DFT results

crystal; system; theory; remark; energy relative to AbA BaB stacking [meV per unit cell]; interlayer spacing between the facing atomic planes [Å]
bilayer of MoSSe (Se-Mo-S from the bottom) on MoSe2 in AbA AcA stacking; sites lettered from the bottom, anions in capitals, strained to a common lattice; rev-vdW-DF2; "not checked against measurements; sensitive to the choice of valence shells"; 73.75; 3.760